Task: estimate the DD-PBE0 on HSE06 geometries result for Ca on Ga's site next to S on N's site in wurtzite GaN [P63mc] (charge +1, spin 1/2, about Cs symmetry, nucleus: Ca with 4 N at 2.18 to 2.53 Å and 1 S at 2.53 Å, part of the defect, 2.22 Å from the atom with the most spin) (remark: the isotropic part lacks core polarization).
Answer: ⁴³Ca Fermi contact coupling -6.26 MHz and anisotropic ⁴³Ca hyperfine constant b (A∥ = a + 2b) -7.87 MHz

Q: What does DD-PBE0 on HSE06 geometries give for a nearest-neighbor Ca_Al–Zn_Al pair in AlN (charge 0, spin 1, about C1 symmetry, nucleus: Ca with 5 N at 2.17 to 2.82 Å, part of the defect, 2.23 Å from the atom with the most spin) (remark: the isotropic part lacks core polarization)?
A: The ⁴³Ca Fermi contact coupling is -17.7 MHz and the anisotropic ⁴³Ca hyperfine constant b (A∥ = a + 2b) is -3.45 MHz.